Simulation summary

compound & symmetry & case & method & remark & result \\
\hline
C2Co2Sr & I4/mmm, #139 & Mn-for-Co substitution, 1 in 10 & r2SCAN & - & substitution energy -0.16 eV \\
Li2O12Ru3Sc2Ti & P1, #1 & - & SevenNet-l3i5 (machine-learned potential) & doubtful: the cell and its end members may not have kept one structure & excess enthalpy over a mechanical mixture of Pmc21 LiScTi2O6 and Pmc21 LiScRu2O6 10.61 meV per atom \\